At the PBEsol level, ordered Sr0.5Ca0.5O2 (space group C2, No. 5) shows a static dielectric constant κ of 8.9.
According to r2SCAN+rVV10, TiSn2Se6 (space group C2/m) (-3% biaxial strain in the (001) plane) has a first-shell Sn bond distance (max.) of 2.769 angstrom.
According to r2SCAN, GeTe2 (space group P42/mnm) (remark: doubtful) has a theoretical density of 5.907 g/cm^3.
According to LDA, Sc2InN3 (space group Immm, No. 71) (at 10 gigapascals) has a mean atomic volume of 10.9 Å^3/atom.
At the PBEsol level, Hf2Au3Rh (space group P4mm, No. 99) shows a lowest zone-center optical phonon frequency (negative if imaginary) of 71.01 1/cm.
According to r2SCAN, Rb2AuF5 (space group P4/mmm, No. 123) has a mean atomic volume of 20.5 Å^3/atom.
According to PET-OMAD-S (machine-learned potential), TiGeO4 (space group I-4m2, No. 119) ((001) biaxial strain, ε = +1%) has a lattice thermal conductivity at 300 K, averaged over x, y and z of 16.60 W/m·K, a κ_lat ⊥ c at 300 K of 18.10 W/m·K, a lattice thermal conductivity in the c direction at 300 K of 13.61 W/m·K and an average κL at 300 K (isotopically pure) of 16.83 W/m·K.
According to PET-OMat-S+D3(BJ) (machine-learned potential), ordered Sn0.75Ge0.25O2 (space group P-4m2, No. 115) has a mean atomic volume of 13.2 Å^3/atom.
According to PBEsol, GePb10C (space group P3m1) has a mean density of states in a window of roughly ±0.4 eV centred on EF of 0.380 states/eV per atom, a modulus of rigidity (Hill average) of 6.96 GPa, a Hill Young's modulus EH of 19.54 GPa, an elastic stiffness coefficient c11 of 39.19 GPa, an elastic stiffness coefficient c12 of 29.40 GPa and an elastic stiffness coefficient c13 of 28.05 GPa.
According to r2SCAN, Al4GaNPAs3 (space group Cm, No. 8) has a mean atomic volume of 19.5 Å^3/atom.
According to HSE06, ZrNiZnAl (space group P-3m1, No. 164) has an elastic stiffness coefficient c33 of 213.6 GPa, an elastic stiffness coefficient c44 of 67.48 GPa, a Poisson's ratio (Voigt–Reuss–Hill average) of 0.271, an isotropic aggregate VP of 5.771 km s⁻¹, a vt (polycrystal) of 3.235 km s⁻¹ and a Debye temperature derived from elastic moduli of 428.5 K.
According to PET-MAD-S 1.6 (machine-learned potential), ZrSc2Pt3Pd3In3 (space group Imm2, No. 44) has a lowest zone-center optical phonon frequency (negative if imaginary) of -38.30 1/cm.